Calculated properties

With DFT-PBEsol, we obtain for ordered Ga0.75Al0.25N (Pm) (biaxially strained by -1% in the (001) plane) a volume of 11.0 Å³/atom.
With SCAN, we obtain for tantalum pentoxide (Cmmm) (remark: doubtful) a mean electron effective mass of 0.41 m_e.
Calculations on ZrCSi2Te8 (P3m1) with PBE+D3(BJ) yield a density of states within about 0.4 eV of the Fermi level of 0.634 states/eV per atom.
Calculations on SrMn4CrO7 (Cmc21) with PBE+U yield a lattice constant a of 6.071 Å, a lattice constant b of 10.98 Å and a lattice constant c of 10.49 Å.
With DFT-PBEsol, we obtain for ordered Mg0.75Cd0.25S (P-43m) (biaxially strained by -1.5% in the (111) plane) a volume of 22.7 Å³/atom.
With non-SCC DFTB (tight binding), we obtain for β-silicon nitride (+1.5% strain applied along the [0001] axis) an energy relative to the unstrained cell of 3.827 meV/atom and a uniaxial stress, positive in tension of 7.735 GPa.
With DFT-r2SCAN, we obtain for CrVTi4C4 (C2/m) (biaxially strained by -1.2% in the (001) plane) a density of states within about 0.2 eV of the Fermi level of 0.540 states/eV per atom.
Calculations on In4P2AsSb (Cm) with DFT (LDA) yield a formation energy of -0.16 eV/atom.
With LDA (VWN), we obtain for PtZrS4 (P2/m) (biaxially strained by -4.5% in the (100) plane) a calculated band gap of 0.15 eV.
With DFT-PBEsol, we obtain for a sheet of FeNiPBr (-1.6% in-plane uniaxial strain perpendicular to the shortest lattice vector) a transverse strain in the plane of 0.466 %.
With DFT-r2SCAN, we obtain for Bi2Mg2Ca (P-3m1) (+1.5% strain applied along the [0001] axis) a calculated smallest direct gap of 1.152 eV.
Calculations on Zr2Si3C3Sn2 (P3m1) (at 6 GPa) with DFT-PBE yield a density of states within about 0.2 eV of the Fermi level of 0.501 states/eV per atom.
Calculations on PdNi3Ge2Si2 (Pm) (+2.4% biaxial strain in the (100) plane) with PBE+rVV10L yield a volume of 14.0 Å³/atom.
Calculations on AlFeBi2O6 (R3) (-1% strain applied along the [0001] axis) with DFT-PBEsol (remark: not the ground state) yield a lattice constant a of 5.483 Å, a lattice constant c of 13.42 Å, a density of 8.509 g/cm³, a mean distance to the nearest neighbour of 1.998 Å, a shortest distance from Al to its first shell of neighbours of 1.884 Å and a longest distance from Al to its first shell of neighbours of 1.967 Å.
Calculations on CdZnTe2 (R3m) (+2% biaxial strain in the (0001) plane) with GLLB-SC yield a calculated smallest direct gap of 1.172 eV.
With RPBE, we obtain for Ni3PtGe4 (Pm) a density of states within about 0.2 eV of the Fermi level of 0.327 states/eV per atom.